DFT results

A free-standing 2D crystal of Sn₂Ge₂SeTe₃ (in-plane ε_xx = ε_yy = -0.8%) was studied in LDA (remark: doubtful), where its conduction band minimum below the vacuum level equals 3.86 eV.

A free-standing 2D crystal of ordered MoS₁.₅Se₀.₅ (in-plane ε_xx = ε_yy = +2.4%) was studied in MS2 (remark: doubtful), where its conduction band minimum below the vacuum level equals 4.97 eV.

A free-standing 2D crystal of Ga₃Te₂Se (in-plane ε_xx = ε_yy = +3%) was studied in LDA (remark: doubtful), where its conduction band minimum below the vacuum level equals 4.10 eV.

A sheet of InS was studied in optB88-vdW, where its conduction band minimum below the vacuum level equals 4.91 eV.